Computed values

| crystal | space group | functional | result |
|---|---|---|---|
| C12H6O2S2 | #14 | r2SCAN+rVV10 | mean Bader charge (C) 0.09 e; mean Bader charge (H) 0.11 e; mean Bader charge (O) -1.16 e; mean Bader charge (S) 0.28 e |
| CrNi9Zr2 | #123 | r2SCAN | mean Bader charge (Zr) 1.57 e; mean Bader charge (Cr) 0.84 e; mean Bader charge (Ni) -0.44 e |